DFT results

Q: What does r²SCAN give for MnCo3Ga4(100) surface (space group P4/mmm) (terminated by half a layer of Ga over MnCo3)?
A: The direction-averaged surface stress (tensile positive) is 2.0 N/m.

Q: What does r²SCAN+U give for Mo4O11 (space group Cc)?
A: The net magnetization is 0.025 T.

Task: estimate the HSE result for the Si-vacancy pair (SiHf–VHf) in HfSiO4 (space group I41/amd) (remark: the host may rearrange around Si_Hf–v_Hf(+1); another spin is within 0.1 eV).
Answer: net magnetic moment of the defect with charge +1 3 μ_B

Task: estimate the HSE result for SrLaCrO4(110) surface (space group I4mm) (terminated by half a layer of O over SrLaCrO2, from the bulk band edges).
Answer: electron affinity 1.99 eV

Task: estimate the r²SCAN+U result for the (010) surface of AgMnPO4 (space group P-1) (ending in Ag over O (out of AgO), Ag (out of AgO) and PO, from the bulk band edges).
Answer: electron affinity 3.36 eV

Q: What does r²SCAN with HSE06 band edges give for Zn vacancy in Ba3ZnON2 (space group P4/mmm) (in the growth that favours it most)?
A: The formation energy with the Fermi level at midgap is 0.10 eV.

Task: estimate the r²SCAN+rVV10 with HSE06 band edges result for vanadium replacing W in 2H-WTe2.
Answer: (−/0) level relative to the valence band maximum 0.33 eV and (−/0) level's depth below the conduction band minimum 0.91 eV

Task: estimate the r²SCAN+U result for K2NiO2(101) surface (space group I4/mmm) (terminated by K over O).
Answer: K surface-atom displacement along the outward normal, referenced to the slab center -0.18 Å

Task: estimate the HSE result for a native Se interstitial (Se_{i}) in BaB2Se4 (space group Cccm).
Answer: (0/2+) level relative to the valence band maximum 0.45 eV, (0/2+) level's depth below the conduction band minimum 2.09 eV, (−/0) level relative to the valence band maximum 2.45 eV and (−/0) level's depth below the conduction band minimum 0.08 eV

Task: estimate the r²SCAN with HSE06 band edges result for Cl replacing O (ClO) in BaMgO2 (space group Cmcm) (growth environment most conducive to this defect, lattice site 4c (0, 0.69, 0.25)).
Answer: E_f(q = +1, EF = E_VBM) -2.00 eV and E_f(q = 0, EF = E_VBM) 2.65 eV

Task: estimate the r²SCAN with HSE06 band edges result for N replacing O (NO) in ScAlTeO6 (space group P-31c).
Answer: (2+/3+) level relative to the valence band maximum 0.90 eV, (2+/3+) level's depth below the conduction band minimum 4.39 eV, (−/0) level relative to the valence band maximum 2.91 eV and (−/0) level's depth below the conduction band minimum 2.38 eV

Task: estimate the r²SCAN+rVV10 with HSE06 band edges result for N on Se's site in YPSe3S (space group P-1) (site 2i at 0.12 0.53 0.77, in the growth that favours it most).
Answer: formation energy with the Fermi level at midgap 1.37 eV